With r2SCAN meta-GGA, we obtain for SrScOsO6 (space group P312) an unsigned quadrupole coupling constant (QCC) of Sc of 10.7 MHz, a highest Sc NQR frequency of 2.08 MHz, a Vzz(O) of -5.39 ×10²¹ V/m², an oxygen electric field gradient (EFG) asymmetry parameter of 0.56, an unsigned quadrupole coupling constant (QCC) of O of 3.34 MHz and a highest O NQR frequency of 0.950 MHz.
Calculations on CoIrGe4 (space group P4/mmm) with r2SCAN meta-GGA yield an unsigned quadrupole coupling constant (QCC) of Ge of 18.6 MHz and a highest Ge NQR frequency of 3.05 MHz.